Formula & Symmetry & Case & Method & Calculated electronic band gap [eV] & observed \\
\hline
Sr2Ag2NiO2Se2 & I4/mmm, No. 139 & - & r2SCAN & 0.00 & - \\
CrPt2In & P4/mmm & +2.4% biaxial strain in the (001) plane, other dimensions held & HSE06 & 0.00 & - \\
strontium tantalum oxide (Sr2Ta2O7) & Cmc21, No. 36 & - & M06-SX & 4.99 & Sr2Ta2O7 (Cmcm): band gap 4.6 eV (powder) \\
BiVF6 & R-3 & on the lattice of BiCrF6 & PBEsol+DMFT & 3.49 & - \\
LaPdAs & P-6m2 & - & HSE06 & 0.00 & - \\
intermetallic Zr8OsRu & P-1, No. 2 & - & PBEsol & 0.00 & - \\
zirconium tin sulfide (ZrSn2S6) & P-3m1, No. 164 & fixed ZrSn2Se6 cell & HSE06+D3(BJ) & 2.04 & - \\
intermetallic FeCo3Pt & P21/m, No. 11 & (001) plane strained biaxially by +0.75% & HSE06 & 0.00 & - \\